Computed values

We ran PBEsol on PbAlGeH [P3m1, trigonal] (+1.5% uniaxial strain along [0001]) and found that its a-axis lattice constant is 4.212 Å, its c-axis length is 4.812 Å, its density is 6.913 g cm⁻³, its average nearest-neighbor distance ⟨dNN⟩ is 2.116 Å, its shortest bond length from H to its first coordination sphere is 1.729 Å and its maximum distance from H to its first-shell neighbors is 1.729 Å. We ran PET-MAD-S 1.6+D3(BJ) (machine-learned potential) on ordered ZnSe0.5Te0.5 [R3m, rhombohedral] and found that its second-order elastic constant C44 is 23.63 GPa, its Hill-averaged Poisson ratio is 0.294, its polycrystalline longitudinal sound velocity is 4.033 km s⁻¹, its polycrystalline transverse sound velocity is 2.178 km s⁻¹ and its θD from the mean sound velocity is 247.2 K.